Calculated properties

With DFT-PBE, we obtain for B2PN [P-4m2] (remark: without LO-TO splitting) a highest Γ-point phonon frequency of 895 cm⁻¹.
With DFT (LDA), we obtain for Pb3S2Te [I4/mmm] a theoretical band gap of 0.00 eV.
With DFT-PBEsol, we obtain for wurtzite gallium phosphide [P6_3mc] ([11-20] axis strained uniaxially by +2.4%) a harmonic mean of the directional hole effective masses of 0.253 m_e, a total energy per atom referenced to zero strain of 4.667 meV atom⁻¹ and a longitudinal stress in uniaxial tension (+) or compression (−) of 3.185 GPa. In experiments on unstrained GaP (phase not stated), the hole mass is 0.6 m_e (4 K).
Calculations on VK3F8 [Cmcm] with PBE+U yield a total magnetic moment per atom of 0.00 μB/atom.
With Stillinger-Weber (force field), we obtain for Zn4Se3Te [P3m1] a lowest zone-center optical phonon frequency (negative if imaginary) of 48.73 cm⁻¹.
Calculations on LiNaSe2 [P6_3/mmc] with optB86b-vdW (remark: doubtful) yield a harmonic mean of the directional hole effective masses of 0.745 m_e.
With DFT-PBE, we obtain for In3AsSb2 [Imm2] ([100] axis strained uniaxially by -1.5%) a lattice parameter a of 4.529 Å, a b-axis length of 13.77 Å, a length of lattice vector c of 6.514 Å, a crystal density of 5.418 g/cm3, a mean nearest-neighbour (NN) spacing of 2.742 Å and a minimum first-shell distance around In of 2.683 Å.
Calculations on a nanosheet of TiSnSe4 with DFT-PBEsol yield a mean nearest-neighbour (NN) spacing of 2.583 Å, a distance between the outermost atomic planes of 3.150 Å, a lattice parameter a of 3.582 Å, a b-axis length of 6.531 Å and an average Ti-site bond length (6 nearest neighbors) of 2.562 Å.